Simulation summary

With HSE06, we obtain for a (0001) thin film of Ni<sub>3</sub>Rh<sub>2</sub> (about 10 Å thick ({111} on the underlying cubic axes)) a theoretical band gap of 0.00 eV. Calculations on CoO<sub>4</sub>V (space group Cmcm, #63) with HSE06 yield a theoretical band gap of 3.11 eV. With PBEsol, we obtain for Nb<sub>2</sub>O<sub>9</sub>Sr<sub>3</sub>Zn (space group P-3m1, #164) a theoretical band gap of 2.76 eV. With r²SCAN, we obtain for the Mo<sub>3</sub>Si<sub>3</sub>Ti<sub>2</sub>(100) surface (space group Ibam, #72) (9.6 Å film) a theoretical band gap of 0.00 eV.